Calculated properties

DFT-PBEsol predicts that Cu2CdSiTe4 [#39] has an elastic Debye temperature of 191.2 K.